DFT results

crystal  space group  case  theory  remark  result
gallium telluride (GaTe)  -  ultrathin sheet, with the lattice vectors of GaSe  LDA  doubtful  harmonic mean of the directional hole effective masses 0.168 m_e
monoclinic ordered WSe1.5S0.5  Cm  +3% equibiaxial strain in (100)  optB88-vdW  -  harmonic mean of the directional hole effective masses 0.716 m_e; ΔE vs. the undeformed cell 25.17 meV/atom; direction-averaged in-plane stress σip (positive for tension) 6.238 GPa
rhombohedral zinc germanium nitride (ZnGeN2)  R-3m  -  GGA-PBEsol  -  harmonic mean of the directional hole effective masses 0.623 m_e; isotropic shear modulus μ (Hill approximation) 102.5 GPa; Young's modulus (Voigt–Reuss–Hill average) 265.5 GPa; elastic constant C11 444.5 GPa; elastic constant C12 128.6 GPa
natrite (sodium carbonate)  -  -1% equibiaxial strain in (010)  r²SCAN  doubtful  harmonic mean of the directional hole effective masses 3.009 m_e
hexagonal HSeY  P-6m2  +1.5% equibiaxial strain in (0001)  revPBE  -  harmonic mean of the directional hole effective masses 0.223 m_e; ΔE vs. the undeformed cell 3.961 meV/atom; direction-averaged in-plane stress σip (positive for tension) 2.772 GPa
cubic Br12CdCs4Pb3  Im-3m  -  LAK  doubtful  harmonic mean of the directional hole effective masses 0.344 m_e
monoclinic AsB6N5  Cm  -  GFN1-xTB (tight binding)  doubtful  harmonic mean of the directional hole effective masses 0.533 m_e
orthorhombic ordered Ge0.125Si0.875  Amm2  +0.5% equibiaxial strain in (100)  rSCAN  -  harmonic mean of the directional hole effective masses 0.198 m_e
monoclinic MgO2Sn  P21/m  -  TPSS  -  harmonic mean of the directional hole effective masses 1.173 m_e
orthorhombic Ge2N4Si  Imma  -  LDA  doubtful  harmonic mean of the directional hole effective masses 0.912 m_e
monoclinic AlCu2InO4  C2/m  -  LDA  doubtful  harmonic mean of the directional hole effective masses 3.092 m_e
T1-phase NaNbO3  Cmcm  -4.5% biaxial strain in the (001) plane, other dimensions held  GGA-PBEsol  -  harmonic mean of the directional hole effective masses 1.710 m_e; ΔE vs. the undeformed cell 52.91 meV/atom; direction-averaged in-plane stress σip (positive for tension) -17.45 GPa
cubic strontium stannate  -  -  optB88-vdW  doubtful  harmonic mean of the directional hole effective masses 1.069 m_e
orthorhombic HfO8Ti2Zr  Cmm2  uniaxial strain ∥ [100]: +1%  MS2  -  harmonic mean of the directional hole effective masses 2.403 m_e
rhombohedral CdPb3S4  R-3m  +2% equibiaxial strain in (0001)  LDA  -  harmonic mean of the directional hole effective masses 0.220 m_e; ΔE vs. the undeformed cell 5.568 meV/atom; direction-averaged in-plane stress σip (positive for tension) 1.890 GPa
tetragonal GaN3ScY  I4mm  -  r²SCAN+rVV10  doubtful  harmonic mean of the directional hole effective masses 0.402 m_e
rhombohedral boron sulfide (B2S3)  R-3c  -  LDA  -  harmonic mean of the directional hole effective masses 0.503 m_e
rhombohedral La2O6ZnZr  R-3  -  LDA  -  harmonic mean of the directional hole effective masses 0.948 m_e
tetragonal O6SnSrTi2  P4/mmm  -  r²SCAN  -  harmonic mean of the directional hole effective masses 0.461 m_e
cubic AuI6K2Lu  Fm-3m  -  GGA-PBEsol  -  harmonic mean of the directional hole effective masses 0.414 m_e
cubic ordered Sn0.5Si0.5O2  F-43m  -  LAK  doubtful  harmonic mean of the directional hole effective masses 2.622 m_e
cubic perovskite calcium hafnate  -  at p = 1.5 GPa  GGA-PBE  doubtful  harmonic mean of the directional hole effective masses 1.299 m_e
orthorhombic Br2HKMg  Pmmm  -  GGA-PBEsol  -  harmonic mean of the directional hole effective masses 1.484 m_e; isotropic shear modulus μ (Hill approximation) 17.46 GPa; Young's modulus (Voigt–Reuss–Hill average) 43.76 GPa; νH 0.253; polycrystalline longitudinal sound velocity 4.018 km/s
NaNbO2S  P4/mmm  -  BLYP  doubtful  harmonic mean of the directional hole effective masses 0.411 m_e
LuScO2Cl2  P4mm  -  LDA  doubtful  harmonic mean of the directional hole effective masses 0.977 m_e
orthorhombic BaO6PbZr2  Pmm2  +1.5% equibiaxial strain in (001)  rSCAN  doubtful  harmonic mean of the directional hole effective masses 1.624 m_e
GaInSSe  -  ultrathin sheet  GLLB-SC  -  harmonic mean of the directional hole effective masses 2.945 m_e
tetragonal Al2BiLaO6  I-42m  uniaxial strain ∥ [001]: -1.5%  r²SCAN  doubtful  harmonic mean of the directional hole effective masses 1.413 m_e
orthorhombic GeO8SiTi2  Immm  +1% equibiaxial strain in (001)  GGA-PBEsol  -  harmonic mean of the directional hole effective masses 1.660 m_e; ΔE vs. the undeformed cell 3.706 meV/atom; direction-averaged in-plane stress σip (positive for tension) 6.656 GPa
Hf3ZrO8  I-42m  -2% uniaxial strain along [001]  GGA-PBEsol  doubtful  harmonic mean of the directional hole effective masses 1.924 m_e
ScPb2TaO6  Pmm2  -  r²SCAN  doubtful  harmonic mean of the directional hole effective masses 0.587 m_e
tetragonal AlLa2O6Y  P4/mmm  -  BLYP  doubtful  harmonic mean of the directional hole effective masses 0.701 m_e